Computed values

LiAuO2 (P42/mmc, no. 131), (1 0 3) slab
functional: r2SCAN
remark: may be polar
surface energy σ: 1.38 J m⁻²

Ir4Cu2Ga9 (R3, no. 146), (11-23) slab
functional: r2SCAN
surface energy σ: 1.17 J m⁻²

VNi12CuZn2 (P4/mmm, no. 123), (0 0 1) slab
functional: r2SCAN
surface energy σ: 2.26 J m⁻²

Mo3N (Amm2, no. 38), (1 0 0) slab
functional: r2SCAN
surface energy σ: 2.09 J m⁻²

chalcopyrite ZnSnP2 (I-42d, no. 122), (1 1 6) slab
functional: r2SCAN+rVV10
surface energy σ: 1.05 J m⁻²

Mg2RhN2 (I4/mmm, no. 139), (1 1 0) slab
functional: r2SCAN
surface energy σ: 0.98 J m⁻²

InAlCl4 (P21/c, no. 14), (0 1 1) slab
functional: r2SCAN
surface energy σ: 0.08 J m⁻²

Ni13Pd3B (R-3m, no. 166), (40-41) slab
functional: r2SCAN
surface energy σ: 1.96 J m⁻²